Calculations on a single O vacancy near where HfO2 meets the In-terminated (001) face of InP (2.1 Å into the amorphous HfO2 from interface 1, the upper cation-terminated (001) face of InP against HfO2, at a site bonded to 3 Hf) with TASK (remark: one site in one model; one charge is only metastable; includes a wider rearrangement of the stack; the carrier is trapped on other atoms nearby; not converged with the cell's size; a lower structure may be missing; the same calculation in HSE06 missed its lab check) yield a transition level above valence band of InP (+2/0) of 2.47 eV.
With TASK, we obtain for a single O vacancy near where Al2O3 meets the In-terminated (001) face of InP (3.3 Å into the amorphous Al2O3 from interface 2, the lower cation-terminated (001) face of InP against Al2O3, at a site bonded to 3 Al) (remark: one site in one model; a metastable level in HSE06; the same calculation in HSE06 missed its lab check) a transition level above valence band of InP (+1/0) of 1.05 eV.